Computed values

PBE0-D3(BJ)/SMD//B3LYP-D4 run on the aqueous cleavage of the Si-N bond of SiF3-N(SiH3)2 (a cluster model of silicon nitride) by water (helped by F⁻), 3 further explicit waters, etchant at 1 mol/L, associative path (remark: this method missed its lab check) finished: Gibbs energy of the fourth intermediate relative to the separated reactants (adduct, 25 °C) = -19.2 kJ/mol, Gibbs energy of the fifth intermediate relative to the separated reactants (adduct, 25 °C) = 18.5 kJ/mol, Gibbs energy of the product complex relative to the separated reactants (25 °C) = -28.4 kJ/mol
LC-ωPBE-D3(BJ)/SMD//B3LYP-D4 run on aqueous reaction Si(NH₂)₃-N(SiH₃)₂ + HF + H₃O⁺ (Si–N cleavage, silicon nitride cluster model), 3 further explicit waters, etchant at 1 mol/L, its parts already together, associative path (remark: this method missed its lab check) finished: Gibbs energy of the fourth intermediate relative to the separated reactants (adduct, 25 °C) = -161.9 kJ/mol, Gibbs energy of the fifth transition state relative to the separated reactants (2 H transfers, 25 °C) = -87.0 kJ/mol, Gibbs energy of the fifth intermediate relative to the separated reactants (adduct, 25 °C) = -100.5 kJ/mol, Gibbs energy of the sixth transition state relative to the separated reactants (Si-N breaks, 25 °C) = -85.9 kJ/mol, Gibbs energy of the product complex relative to the separated reactants (25 °C) = -188.5 kJ/mol
r2SCAN-D4/SMD//B3LYP-D4 run on the aqueous cleavage of the Si-N bond of Si(NHSiH3)(NH2)2-NHSiH3 (a cluster model of silicon nitride) by water (helped by H3PO4), 3 further explicit waters, etchant at 1 mol/L, associative path (remark: this method missed its lab check) finished: Gibbs energy of the fourth intermediate relative to the separated reactants (adduct, 25 °C) = -24.6 kJ/mol, Gibbs energy of the fifth intermediate relative to the separated reactants (adduct, 25 °C) = -33.4 kJ/mol, Gibbs energy of the sixth transition state relative to the separated reactants (Si-N breaks, 25 °C) = -25.1 kJ/mol, Gibbs energy of the product complex relative to the separated reactants (25 °C) = -83.5 kJ/mol
ωB97M-V/SMD//B3LYP-D4 run on aqueous Si-N scission with H₃PO₄ as the etching species (Si(NH₂)₃-NHSi(CH₃)₃ cluster for SiCN), 3 further explicit waters, etchant at 1 mol/L, associative path (remark: this method missed its lab check) finished: Gibbs energy of the fourth intermediate relative to the separated reactants (adduct, 25 °C) = -59.6 kJ/mol, Gibbs energy of the fifth transition state relative to the separated reactants (H transfer, 25 °C) = -51.1 kJ/mol, Gibbs energy of the fifth intermediate relative to the separated reactants (adduct, 25 °C) = -54.3 kJ/mol, Gibbs energy of the sixth transition state relative to the separated reactants (Si-O forms, 25 °C) = -26.8 kJ/mol, Gibbs energy of the sixth intermediate relative to the separated reactants (adduct, 25 °C) = -88.1 kJ/mol, Gibbs energy of the seventh transition state relative to the separated reactants (H transfer, 25 °C) = -51.8 kJ/mol
ωB97M-V/C-PCM//B3LYP-D4 run on the aqueous cleavage of the Si-N bond of Si(NH2)2F-NHSiH3 (a cluster model of silicon nitride) by NH2OH (by its O), 3 further explicit waters, etchant at 1 mol/L, associative path (remark: this method missed its lab check) finished: Gibbs energy of the fourth intermediate relative to the separated reactants (adduct, 25 °C) = 24.8 kJ/mol, Gibbs energy of the fifth transition state relative to the separated reactants (Si-O forms, 25 °C) = 47.7 kJ/mol, Gibbs energy of the fifth intermediate relative to the separated reactants (adduct, 25 °C) = -28.6 kJ/mol, Gibbs energy of the sixth intermediate relative to the separated reactants (adduct, 25 °C) = 31.5 kJ/mol, Gibbs energy of the seventh intermediate relative to the separated reactants (adduct, 25 °C) = 18.3 kJ/mol, Gibbs energy of the eighth transition state relative to the separated reactants (Si-N breaks, 25 °C) = 19.1 kJ/mol
ωB97M-V/C-PCM//B3LYP-D4 run on acid attack by aqueous H₃O⁺ on the silicon nitride model cluster Si(NHSiH₃)(NH₂)₂-NHSiH₃ with hydrolysis of its Si–N bond, 3 further explicit waters, etchant at 1 mol/L, associative path (remark: this method missed its lab check) finished: Gibbs energy of the fourth intermediate relative to the separated reactants (adduct, 25 °C) = -41.2 kJ/mol, Gibbs energy of the fifth transition state relative to the separated reactants (Si-N breaks, 25 °C) = -33.7 kJ/mol, Gibbs energy of the product complex relative to the separated reactants (25 °C) = -99.0 kJ/mol
PBE0-D3(BJ)/SMD//B3LYP-D4 run on the aqueous cleavage of the Si-O bond of SiF3-OSiH3 (a cluster model of SiO2) by water (helped by F⁻), 3 further explicit waters, etchant at 1 mol/L, associative path (remark: this method missed its lab check) finished: Gibbs energy of the fourth intermediate relative to the separated reactants (adduct, 25 °C) = -14.2 kJ/mol, Gibbs energy of the fifth intermediate relative to the separated reactants (adduct, 25 °C) = 21.9 kJ/mol, Gibbs energy of the sixth transition state relative to the separated reactants (Si-O breaks, 25 °C) = 24.8 kJ/mol, Gibbs energy of the product complex relative to the separated reactants (25 °C) = -8.8 kJ/mol
ωB97M-V/C-PCM//B3LYP-D4 run on hydrolytic cleavage of the Si–N bond of Si(NH₂)₂-NH in the cyclic silicon nitride cluster Si(NH₂)₂NH(SiH₂NH) by aqueous acid (H₃O⁺), 3 further explicit waters, etchant at 1 mol/L, associative path (remark: this method missed its lab check) finished: Gibbs energy of the fourth intermediate relative to the separated reactants (adduct, 25 °C) = -105.0 kJ/mol, Gibbs energy of the fifth transition state relative to the separated reactants (Si-N breaks, 25 °C) = -100.1 kJ/mol, Gibbs energy of the product complex relative to the separated reactants (25 °C) = -168.3 kJ/mol
ωB97M-V/SMD//B3LYP-D4 run on aqueous cleavage of the Sn-O bond of Sn(CH3)(OH)2-OSn(OH)2CH3 (a cluster model of a tin-oxo resist) by two HF, 3 further explicit waters, etchant at 1 mol/L, its parts already together, a path on which the metal first binds the new group (remark: this method missed its lab check; includes the metal's uptake of water; the metal may hold too few waters; forms with a further bridge, which can be much lower, were left out) finished: Gibbs energy of the fourth intermediate relative to the separated reactants (with the bond whole and a new group other than water on the metal, 25 °C) = -66.4 kJ/mol, Gibbs energy of the fifth transition state relative to the separated reactants (Sn-O breaks, 25 °C) = -37.7 kJ/mol, Gibbs energy of the product complex relative to the separated reactants (25 °C) = -47.7 kJ/mol
ωB97M-V/SMD//B3LYP-D4 run on aqueous-phase Si–N bond cleavage by H2O in the silicon nitride model cluster Si(NH₂)₃-NHSi(OH)₃, 3 further explicit waters, in pure water, associative path (remark: this method missed its lab check) finished: Gibbs energy of the fourth intermediate relative to the separated reactants (adduct, 25 °C) = 10.9 kJ/mol, Gibbs energy of the fifth transition state relative to the separated reactants (Si-N breaks, 25 °C) = 30.8 kJ/mol, Gibbs energy of the product complex relative to the separated reactants (25 °C) = -66.7 kJ/mol
ωB97M-V/SMD//B3LYP-D4 run on the aqueous cleavage of the Si-O bond of Si(CH2SiH3)(OH)2-OSiH3 (a cluster model of a low-k film or a silane's monolayer) by HF with H3O⁺, 3 further explicit waters, etchant at 1 mol/L, its parts already together, associative path (remark: this method missed its lab check) finished: Gibbs energy of the fourth intermediate relative to the separated reactants (adduct, 25 °C) = 40.7 kJ/mol, Gibbs energy of the product complex relative to the separated reactants (25 °C) = 7.9 kJ/mol
LC-ωPBE-D3(BJ)/SMD//B3LYP-D4 run on the aqueous cleavage of the Si-N bond of SiF3-N(SiH3)2 (a cluster model of silicon nitride) by H2SO4, 3 further explicit waters, etchant at 1 mol/L, its parts already together, associative path (remark: this method missed its lab check) finished: Gibbs energy of the fourth intermediate relative to the separated reactants (adduct, 25 °C) = 17.0 kJ/mol, Gibbs energy of the fifth transition state relative to the separated reactants (Si-N breaks, 25 °C) = 35.2 kJ/mol, Gibbs energy of the product complex relative to the separated reactants (25 °C) = -7.4 kJ/mol
r2SCAN-D4/SMD//B3LYP-D4 run on reaction of the F⁻ anion with the silicon nitride model compound Si(NH₂)₃-NHSi(OH)₃ to break the Si–N bond under aqueous conditions, 3 further explicit waters, etchant at 1 mol/L, associative path (remark: this method missed its lab check) finished: Gibbs energy of the fourth intermediate relative to the separated reactants (adduct, 25 °C) = 13.2 kJ/mol, Gibbs energy of the fifth transition state relative to the separated reactants (Si-N breaks, 25 °C) = 22.4 kJ/mol, Gibbs energy of the product complex relative to the separated reactants (25 °C) = -45.8 kJ/mol